Simulation summary

Calculations on Sr3Ta4O12F2 (No. 166) with r²SCAN (remark: has imaginary modes) yield a minimum phonon frequency (negative if imaginary) of -19 1/cm and a maximum phonon frequency of 891 1/cm.